MACE-MPA-0 (machine-learned potential) gives HfZrTi2O8 (space group C222) (uniaxially strained by +2.4% along [001]) an energy relative to the unstrained cell of 3.450 meV/atom and a uniaxial stress, positive in tension of 3.511 GPa. PBE+D2 gives InB5P6 (space group Amm2) a density of states within about 0.4 eV of the Fermi level of 0.094 states/eV per atom. PBEsol0 gives In2SeS (space group P3m1) (P3m1 order with 33% unlike pairs) (remark: doubtful: it includes the strain energy of another functional's geometry) an energy relative to the P-6m2 order with 33% unlike pairs of -0.049 meV/atom. vdW-DF-cx gives SnGeS4 (space group P-3m1) ([11-20], [0001] shear strain component = +1.12%) (remark: doubtful) a mean electron effective mass of 0.38 m_e.